Computed values

r2SCAN predicts that Ga<sub>2</sub>Rh<sub>2</sub>Y (space group Fmmm) has a volume of 17.6 Å³/atom.
HISS predicts that RbSnInCl6 (space group P312) has an elastic constant C44 of 5.57 GPa, a Poisson's ratio (Hill average) of 0.409, a longitudinal speed of sound in a polycrystal of 2.441 km/s, a transverse speed of sound in a polycrystal of 0.956 km/s and an elastic Debye temperature of 99.48 K.
r2SCAN+D3(BJ) predicts that PdPtSe<sub>4</sub> (space group C2/m) (+1.5% biaxial strain in the (100) plane, other dimensions held) has a lowest optical phonon at the zone centre (negative if imaginary) of 88.51 cm⁻¹.
HSE06 predicts that AgCaGe<sub>2</sub>Pt (space group I-4m2) has a density of states within about 0.2 eV of the Fermi level of 0.359 states/eV per atom, a shear modulus (Hill average) of 30.33 GPa, a Young's modulus (Hill average) of 82.04 GPa, an elastic constant C11 of 139.6 GPa, an elastic constant C12 of 47.23 GPa and an elastic constant C13 of 81.17 GPa.
PBEsol gives AgV (space group Pmma) a calculated band gap of 0.00 eV.
r2SCAN+rVV10 predicts that CoInSi (space group P2<sub>1</sub>/m) (+3% biaxial strain in the (010) plane) has a volume of 15.7 Å³/atom.
PBEsol predicts that Zr2TiRh9 (space group P-3m1) (remark: without LO-TO splitting) has a top optical phonon of 242 cm-1.
PBEsol gives AuInTe4 (space group C2/m) (-1.5% biaxial strain in the (001) plane) a lattice constant a of 12.70 Å, a lattice constant b of 4.157 Å, a lattice constant c of 7.271 Å, a density of 8.416 g/cm³, a mean distance to the nearest neighbour of 2.804 Å and a shortest distance from In to its first shell of neighbours of 2.905 Å.
r2SCAN predicts that AgCo<sub>4</sub>Ti (space group F-43m) (remark: doubtful; without LO-TO splitting) has a top optical phonon of 365 cm-1.
TASK gives BrI<sub>2</sub>K (space group P6<sub>3</sub>/mmc) a calculated smallest direct gap of 2.270 eV.
r2SCAN predicts that ordered In<sub>0.25</sub>Ga<sub>0.25</sub>Al<sub>0.5</sub>N (space group R-3m) (at 5 GPa) has a lowest optical phonon at the zone centre (negative if imaginary) of 120.6 cm⁻¹, a mean lattice thermal conductivity at 300 K of 13.67 W/(m K), a lattice thermal conductivity across the c axis at 300 K of 15.22 W/(m K), a lattice thermal conductivity along the c axis at 300 K of 10.56 W/(m K) and a mean lattice thermal conductivity at 300 K with a single isotope of each element of 13.72 W/(m K).
SevenNet-0+D3(BJ) (machine-learned potential) gives BrCdHO (space group P6<sub>3</sub>mc) (+3% biaxial strain in the (0001) plane) a volume of 16.7 Å³/atom.